- α-cristobalite SiO$_2$(101) slab bearing 4.9 single silanols (≡Si-OH) per square nanometer of surface, band of the skeletal bend at CH bonded to two C and Ru (2 modes per cell) at the reacting site after the step O-H* + RuCpEt(CO)2 → O-Ru(C5H5)(CO)2* + C2H6, 1.6 nm² per periodic cell: r2SCAN+rVV10 (remark: not checked against measurements; the product may have lower forms) infrared intensity I$_⊥$ (per cell, field perpendicular to the surface plane) 8.1 km/mol